Formula  Space group  System  Functional  Remark  Result
HfSiTe  P4/nmm  neutral Hf vacancy, 24-atom cell, from the pure elements  r2SCAN+D3(BJ)  -  formation energy 4.71 eV
ordered Mg0.5Cd0.5Te  R3m, no. 160  -  DFT-PBEsol  -  calculated band gap 1.30 eV
PbGe2Si3C6  P31m, no. 157  -  MACE-MPA-0 (machine-learned potential)  -  shear modulus (Hill average) 100.8 GPa; Young's modulus (Hill average) 252.7 GPa; highest zone-centre vibration of the computed cell 733.7 cm⁻¹; energy of mixing from GeSiC2 and PbSiC2 in the P3m1 structure 16.70 meV/atom; Poisson's ratio (Hill average) 0.254; longitudinal speed of sound in a polycrystal 7.387 km/s
HfTe2  -  Te_Hf^0 in a sheet, 36-atom cell  DFT-PBEsol  -  height between the outermost atoms 3.605 Å; mean outward shift of the defect site's first shell of neighbours 0.078 Å; largest shift of a host atom 0.105 Å
HgSnSeTe  Pm, no. 6  Al_Hg (next to 1 Se and 5 Te), under -1.6% of biaxial strain in the (100) plane ({100} on the underlying tetragonal axes), 1 in 8  DFT (LDA)  doubtful  substitution energy -0.57 eV
PdPtSi  C2/m, no. 12  -  MACE-MPA-0 (machine-learned potential)  doubtful  volume 15.6 Å³ per atom
NbP  P-6m2  (11-20) surface, 8.3 Å film  DFT-PBEsol  doubtful: it includes the strain energy of another functional's geometry  surface energy 2.63 J/m²
Li2GaAlO4  C2/m  -  DFT (LDA)  doubtful: it includes the strain energy of another functional's geometry  formation energy -2.64 eV per atom